hexagonal Eu(OH)3: calculated and measured properties

Density: calculated: r2SCAN+rVV10 5.38 g/cm³; r²SCAN 5.28 g/cm³ | measured: 5.37 g/cm³
Formation energy: calculated: r²SCAN -1.83 eV/atom; r2SCAN+rVV10 -1.885 eV/atom | measured: -1332 kJ/mol, or -1.972 eV/atom (formation enthalpy, 298 K)